At the PBEsol level, LiLa3Ag4 (Im-3m) shows a density of states within about 0.4 eV of the Fermi level of 0.876 states/eV per atom.
At the revPBE level, a neutral C interstitial in Hf3ZrTi2N6 (P2/m) (24-atom cell) shows a density of states within about 0.4 eV of the Fermi level of 0.320 states/eV per atom.
At the vdW-DF-C09 level, WB (C2/c) shows a density of states within about 0.4 eV of the Fermi level of 0.305 states/eV per atom.
At the r²SCAN level, AlIrRuTi (P4mm, No. 99) shows a density of states within about 0.4 eV of the Fermi level of 0.403 states/eV per atom, a shear modulus (Hill average) of 119.0 GPa, a Young's modulus (Hill average) of 306.2 GPa, an elastic constant C11 of 359.8 GPa, an elastic constant C12 of 202.8 GPa and an elastic constant C13 of 145.6 GPa.
At the PBE level, MoNbTaP3 (Amm2, No. 38) shows a density of states within about 0.4 eV of the Fermi level of 0.362 states/eV per atom.
At the PBE level, the (100) surface of bct Sn (I4/mmm) (6.0 Å film) shows a density of states within about 0.4 eV of the Fermi level of 0.482 states/eV per atom.
At the revTPSS level, a neutral C-site vacancy (next to 1 Nb, 1 Ta and 4 Ti) in NbTaTiC3 (I4mm, No. 107) (simulation box of 30 atoms) shows a density of states within about 0.4 eV of the Fermi level of 0.333 states/eV per atom.
According to PBEsol, NiCoSr2O5 (P4/mmm, No. 123) has a density of states within about 0.4 eV of the Fermi level of 0.674 states/eV per atom, a spin polarisation near the Fermi level of -79.28 % and a largest spin moment on one atom of 2.298 μB.